First-principles data

[hybrid DFT (HSE06)] CdSiBr6 (space group R-3): volume = 27.6 A^3/atom